First-principles data

At the DFT (r2SCAN) level, tetragonal AlGaZnSe4 (I-4, no. 82) shows a strongest infrared line wavenumber of 344 cm^-1, a highest infrared intensity among the vibrational modes of 656 km/mol, a summed IR intensity ΣI_IR of 1727 km/mol and a highest infrared-active longitudinal optical mode frequency of 386 cm^-1. According to r²SCAN + SOC, free carriers (electrons) in orthorhombic GaKH2 (Cmcm, no. 63) has a Seebeck coefficient (1e+18 cm⁻³ doping, 600 K) of -440 uV/K, a Seebeck coefficient (1e+19 cm⁻³ doping, 600 K) of -249 uV/K and a Seebeck coefficient (1e+20 cm⁻³ doping, 600 K) of -102 uV/K.